Simulation summary

Compound  System  Functional  Rise of the OH (at 6.15 fs) [Å]  Rise of the OH (at 13.55 fs) [Å]  Rise of the OH (at 22.46 fs) [Å]  Rise of the OH (at 35.96 fs) [Å]  Rise of the OH (at 50.96 fs) [Å]  Rise of the OH (at 70.46 fs) [Å]
α-cristobalite SiO2(101) with 4.9 single silanols per nm²  recoil ejection of OH from the surface, kick along the outward normal to the group OH as a whole, which has 1 O-Si bond to the surface and whose O lies 0.18 Å below the highest atom, 1.63 nm² cell at 0 K, one trajectory after a recoil of 7.357 eV  r2SCAN molecular dynamics  0.53  1.05  1.52  2.05  2.50  3.00